Simulation summary

crystal & system & theory & remark & result \\
\hline
5-layer-thick WSe$_2$ film stacked AbA-BaB-AcA-BaB-AbA & registry given bottom first, anions in caps & HSE06 on r²SCAN+rVV10 geometries & not checked against measurements & conduction band minimum relative to the vacuum above (at 0.53 of the way from Γ to K) -3.595 eV; share of the conduction band minimum on layer 1 from the bottom 12 %; share of the conduction band minimum on layer 2 from the bottom 26 %; share of the conduction band minimum on layer 3 from the bottom 24 %; share of the conduction band minimum on layer 4 from the bottom 26 %; share of the conduction band minimum on layer 5 from the bottom 12 % \\
5-layer stack of MoS2 in AbA BcB CaC BcB CaC stacking & registry given bottom first, anions in caps & r²SCAN+rVV10 & not checked against measurements & conduction band minimum relative to the vacuum above (at K) -4.494 eV; share of the conduction band minimum on layer 1 from the bottom 100 %; share of the conduction band minimum on layer 2 from the bottom 0.00 %; share of the conduction band minimum on layer 3 from the bottom 0.00 %; share of the conduction band minimum on layer 4 from the bottom 0.00 %; share of the conduction band minimum on layer 5 from the bottom 0.00 % \\
5-layer stack of H-MoTe2 in AbA BcB CaC AbA BcB stacking & registry given bottom first, anions in caps & rev-vdW-DF2 with spin-orbit coupling & not checked against measurements & conduction band minimum relative to the vacuum above (at 0.63 of the way from Γ to K) -4.292 eV; share of the conduction band minimum on layer 1 from the bottom 29 %; share of the conduction band minimum on layer 2 from the bottom 40 %; share of the conduction band minimum on layer 3 from the bottom 22 %; share of the conduction band minimum on layer 4 from the bottom 7 %; share of the conduction band minimum on layer 5 from the bottom 1 % \\
few-layer MoSe$_2$ (5 layers, stacked AbA CaC AbA CaC AbA) & registry given bottom first, anions in caps & HSE06 on r²SCAN+rVV10 geometries & not checked against measurements & conduction band minimum relative to the vacuum above (at 0.56 of the way from Γ to K) -3.935 eV; share of the conduction band minimum on layer 1 from the bottom 8 %; share of the conduction band minimum on layer 2 from the bottom 27 %; share of the conduction band minimum on layer 3 from the bottom 29 %; share of the conduction band minimum on layer 4 from the bottom 27 %; share of the conduction band minimum on layer 5 from the bottom 8 % \\